Calculated properties

When an O atom (of a hydroxyl; neighbours Ga at 1.95 Å (which has 4 O), Zn at 2.07 Å (5 O), Zn at 2.36 Å (5 O); H at 0.968 Å; 0.97 Å from the defect) at interstitial H (charge +1; as a hydroxyl; nearest metals Ga at 2.3 Å, Zn at 2.6 Å, Zn at 2.9 Å, Zn at 3.6 Å and Zn at 3.6 Å) in underdense amorphous InGaZnO4 of density 5.53 g/cm³ is calculated with r²SCAN with half a core hole (remark: such values missed their lab check; a learned potential made the glass; includes a lasting rearrangement of the glass), the shift of the onset of the O K-edge absorption (relative to the same atom without the defect) is 2.16 eV and the shift of the centroid of the O K-edge absorption (relative to the same atom without the defect) is 1.09 eV.